According to PET-OMAD-S (machine-learned potential), Mo1 Nb1 S6 V1 (Cm, No. 8) (remark: doubtful: it includes the strain energy of another functional's geometry) has an energy of formation of -1.03 eV per atom. At the r2SCAN level, Ba2 Ir1 O6 Zn1 (Fm-3m, No. 225) (remark: not the ground state) shows an energy of formation of -2.00 eV per atom. At the r2SCAN level, PtNiAl3 (P21/m) shows an energy of formation of -0.86 eV per atom. At the r2SCAN level, Ag1 Br4 H2 Rb1 (I222, No. 23) shows an energy of formation of -0.84 eV per atom. According to AM05, As2 La5 S1 Sc1 (Cm, No. 8) (remark: doubtful: it includes the strain energy of another functional's geometry) has an energy of formation of -1.04 eV per atom. At the optPBE-vdW level, Au2 Ba2 Lu1 Sc1 Te6 (C2/m, No. 12) shows an energy of formation of -1.19 eV per atom. At the PET-OMat-S (machine-learned potential) level, Bi1 Hf1 Mg1 (P4/nmm, No. 129) shows an energy of formation of -0.20 eV per atom. Experimentally, Pb3O4 (P42/mbc) has a formation enthalpy of -734.7 kJ/mol (tetragonal, 298 K). According to r2SCAN+rVV10, Pb3O4 (P42/mbc) has an energy of formation of -1.20 eV per atom. According to r2SCAN+D3(BJ), GeSbSe (C2/m) has an energy of formation of -0.09 eV per atom. At the PET-OMat-S (machine-learned potential) level, Ge2 Ni2 Rh1 Sc3 Si1 (Amm2, No. 38) shows an energy of formation of -0.88 eV per atom. According to MS0, Ge1 O8 Si1 Sr4 (Pc, No. 7) (remark: doubtful: it includes the strain energy of another functional's geometry) has an energy of formation of -2.96 eV per atom. According to HSE06, Cu2 Mg1 Pd3 (P-3m1, No. 164) (remark: doubtful: it includes the strain energy of another functional's geometry) has an energy of formation of -0.51 eV per atom. According to vdW-DF-cx, Bi1 Ir1 O4 (P21/c, No. 14) (remark: doubtful: it includes the strain energy of another functional's geometry) has an energy of formation of -1.06 eV per atom. At the LDA level, Hf2ZrN2O3 (Amm2) (remark: doubtful: it includes the strain energy of another functional's geometry) shows an energy of formation of -3.20 eV per atom. At the PET-MAD-S 1.6 (machine-learned potential) level, In1 N8 Sc7 (P4/mmm, No. 123) shows an energy of formation of -1.94 eV per atom. At the BEEF-vdW level, Ag1 Co1 Y4 (C2/c, No. 15) (remark: doubtful: it includes the strain energy of another functional's geometry) shows an energy of formation of -0.15 eV per atom.